Calculations on neutral Cu$_\text{i}$ in orthorhombic Ta$_{2}$O$_{5}$ (ditantalum pentoxide) [Pbam] (supercell of 28 atoms, under oxygen-rich conditions) with PBEsol yield a defect formation enthalpy ΔH$_{f}$ of 2.28 eV. Calculations on neutral Pd$_\text{Al}$ in B2 AlPd (supercell of 32 atoms, under aluminum-rich conditions) with PBEsol yield a defect formation enthalpy ΔH$_{f}$ of 2.45 eV. With rev-vdW-DF2, we obtain for neutral Mo$_\text{Te}$ in trigonal WMoS$_{3}$Te [P3m1] (24-atom simulation cell, with respect to the elemental phases) a defect formation enthalpy ΔH$_{f}$ of 3.36 eV. With PBEsol, we obtain for neutral Va$_\text{Ge}$ in 2H-SiGe (supercell of 36 atoms, under germanium-rich conditions) (remark: doubtful: it includes the strain energy of another functional's geometry) a defect formation enthalpy ΔH$_{f}$ of 3.15 eV. With MACE-MPA-0 (machine-learned potential), we obtain for neutral Va$_\text{Si}$ (site 3 of 3) in orthorhombic GeSi$_{3}$O$_{8}$ [Pmmm] (36-atom simulation cell, with respect to the elemental phases) a defect formation enthalpy ΔH$_{f}$ of 13.24 eV. With SevenNet-l3i5 (machine-learned potential), we obtain for neutral Ti$_\text{Nb}$ in tetragonal TiNbO$_{4}$ [P$\bar{4}$2$_{1}$m] (24-atom simulation cell, with respect to the elemental phases) a defect formation enthalpy ΔH$_{f}$ of -1.87 eV. Calculations on a neutral Te-on-Zr antisite in ZrSnTe [P4/nmm] (24-atom cell, from the pure elements) with SevenNet-0 (machine-learned potential) yield a defect formation enthalpy ΔH$_{f}$ of 3.05 eV. With PET-OMat-S (machine-learned potential), we obtain for neutral Va$_\text{Zr}$ in rock-salt zirconium(III) nitride [Fm$\bar{3}$m] (supercell of 54 atoms, under nitrogen-rich conditions) a defect formation enthalpy ΔH$_{f}$ of -0.95 eV. With MACE-MPA-0+D3(BJ) (machine-learned potential), we obtain for neutral Va$_\text{O}$ in monoclinic La$_{2}$O$_{2}$Se (lanthanum oxyselenide) [C2/m] (30-atom supercell at +1% equibiaxial strain parallel to (10$\bar{1}$0), pure elements as reservoirs) a defect formation enthalpy ΔH$_{f}$ of 6.59 eV. Calculations on a neutral Li interstitial in NbPS [Immm] (30-atom cell, from the pure elements) with PET-MAD-S 1.6 (machine-learned potential) yield a defect formation enthalpy ΔH$_{f}$ of -0.06 eV. With MACE-MPA-0+D3(BJ) (machine-learned potential), we obtain for a neutral Zn vacancy in MgZnO2 [P3m1] (36-atom cell, from the pure elements) a defect formation enthalpy ΔH$_{f}$ of 4.42 eV. With PBE+D3(BJ), we obtain for neutral Va$_\text{S}$ (next to 3 W) in trigonal NbWS$_{2}$Se$_{2}$ [P3m1] (24-atom simulation cell, with respect to the elemental phases) a defect formation enthalpy ΔH$_{f}$ of 3.93 eV. With PBEsol+D3(BJ), we obtain for neutral Va$_\text{Ag}$ in monoclinic AgCuAl$_{2}$ [P2/m] (32-atom simulation cell, with respect to the elemental phases) (remark: doubtful: it includes the strain energy of another functional's geometry) a defect formation enthalpy ΔH$_{f}$ of 1.37 eV. With r2SCAN, we obtain for a neutral N vacancy (site 8 of 8) in TaW7N8 [Pm] (32-atom cell, from the pure elements) a defect formation enthalpy ΔH$_{f}$ of 0.50 eV. With PBEsol, we obtain for a neutral Al-on-Ru antisite in RuAl2 [I4/mmm] (under -0.5% of biaxial strain in the (001) plane, 27-atom cell, Ru-rich) a defect formation enthalpy ΔH$_{f}$ of 3.54 eV. With PET-OMat-S+D3(BJ) (machine-learned potential), we obtain for neutral Mo$_\text{W}$ in hexagonal WMoSe$_{4}$ [P$\bar{6}$m2] (24-atom supercell at +3% equibiaxial strain parallel to (0001), pure elements as reservoirs) a defect formation enthalpy ΔH$_{f}$ of -0.38 eV. With PBE, we obtain for neutral Va$_\text{Bi}$ in half-Heusler yttrium platinum bismuth (24-atom simulation cell, with respect to the elemental phases) a defect formation enthalpy ΔH$_{f}$ of 3.01 eV. Calculations on neutral Te$_\text{Se}$ in hexagonal Ga$_{2}$TeSe [P6$_{3}$mc] (72-atom simulation cell, with respect to the elemental phases) with PBE+D3(BJ) yield a defect formation enthalpy ΔH$_{f}$ of 0.42 eV. Calculations on neutral Va$_\text{P}$ in cubic Al$_{3}$GaP$_{4}$ [P$\bar{4}$3m] (32-atom simulation cell, with respect to the elemental phases) with PBEsol yield a defect formation enthalpy ΔH$_{f}$ of 3.98 eV. Calculations on neutral Se$_\text{Te}$ in a sheet of InGaSeTe (36-atom simulation cell, with respect to the elemental phases) with SevenNet-l3i5 (machine-learned potential) yield a defect formation enthalpy ΔH$_{f}$ of -0.39 eV. Calculations on neutral Se$_\text{Mo}$ (next to 6 S) in hexagonal MoSSe [P$\bar{6}$m2] (24-atom simulation cell, with respect to the elemental phases) with PET-MAD-S 1.6+D3(BJ) (machine-learned potential) yield a defect formation enthalpy ΔH$_{f}$ of 5.88 eV. Calculations on neutral Va$_\text{Si}$ (next to 4 Ge) in orthorhombic Ge$_{3}$Si$_{5}$ [Amm2] (supercell of 32 atoms, under germanium-rich conditions) with PBEsol (remark: doubtful) yield a defect formation enthalpy ΔH$_{f}$ of 2.44 eV. With LDA, we obtain for a neutral Si vacancy (next to 3 C) in GeSi3C3Sn [P3m1] (32-atom cell, from the pure elements) (remark: doubtful: it includes the strain energy of another functional's geometry) a defect formation enthalpy ΔH$_{f}$ of -0.56 eV. Calculations on neutral Va$_\text{Si}$ (site 1 of 2) in rhombohedral SnSi$_{6}$Ge$_{7}$ [R3] (28-atom simulation cell, with respect to the elemental phases) with AM05 (remark: doubtful: it includes the strain energy of another functional's geometry) yield a defect formation enthalpy ΔH$_{f}$ of 2.70 eV. With r2SCAN, we obtain for neutral Se$_\text{Te}$ (6-fold site) in triclinic Sb$_{4}$Se$_{3}$Te$_{3}$ [P$\bar{1}$] (30-atom simulation cell, with respect to the elemental phases) a defect formation enthalpy ΔH$_{f}$ of -0.32 eV. With PET-MAD-S 1.6 (machine-learned potential), we obtain for neutral Se$_\text{S}$ in orthorhombic Li$_{3}$PS$_{2}$Se$_{2}$ [Fmm2] (32-atom simulation cell, with respect to the elemental phases) a defect formation enthalpy ΔH$_{f}$ of 0.41 eV. With PET-OMat-S (machine-learned potential), we obtain for a neutral Te vacancy in Cd2SeTe [P3m1] (36-atom cell, from the pure elements) a defect formation enthalpy ΔH$_{f}$ of 2.13 eV. With r2SCAN, we obtain for neutral Va$_\text{P}$ in hexagonal NiMoP$_{2}$ [P6$_{3}$/mmc] (32-atom simulation cell, with respect to the elemental phases) a defect formation enthalpy ΔH$_{f}$ of 2.30 eV. With PBE, we obtain for a neutral S vacancy in rock-salt MgS [Fm-3m] (32-atom cell, Mg-rich) (remark: doubtful: it includes the strain energy of another functional's geometry) a defect formation enthalpy ΔH$_{f}$ of 1.24 eV. With LDA, we obtain for neutral Va$_\text{Si}$ (site 2 of 9) in monoclinic CSi$_{3}$ [Pm] (supercell of 24 atoms, under carbon-rich conditions) (remark: doubtful: it includes the strain energy of another functional's geometry) a defect formation enthalpy ΔH$_{f}$ of 1.03 eV. Calculations on neutral Va$_\text{Nb}$ (site 1 of 2) in monoclinic Nb$_{2}$Mo$_{4}$IrPt [Pm] (32-atom simulation cell, with respect to the elemental phases) with r2SCAN yield a defect formation enthalpy ΔH$_{f}$ of 2.95 eV. With PBEsol, we obtain for neutral Va$_\text{Ti}$ (15-fold site) in hexagonal Ti$_{5}$Sn$_{3}$ [P6$_{3}$/mcm] (supercell of 32 atoms, under tin-rich conditions) a defect formation enthalpy ΔH$_{f}$ of 1.29 eV.